Computed values

Compound & Space group & Case & Method & Result \\
\hline
CoInSi & P21/m & +1% biaxial strain in the (010) plane & r2SCAN & lowest optical phonon frequency at Γ (imaginary shown as negative) 108.9 cm⁻¹ \\
YAg & P6₃/mmc & - & PBEsol & lowest optical phonon frequency at Γ (imaginary shown as negative) 93.61 cm⁻¹ \\
SrInO₆I & P312 & on the lattice of RaInO6I & r2SCAN+D3(BJ)-ATM & lowest optical phonon frequency at Γ (imaginary shown as negative) 73.08 cm⁻¹; one-third of the trace of the high-frequency dielectric tensor 3.072; mean long-wavelength refractive index 1.753 \\
Ni₂TaAl₃ & Cmmm & - & PET-OMat-S (machine-learned potential) & lowest optical phonon frequency at Γ (imaginary shown as negative) 94.04 cm⁻¹ \\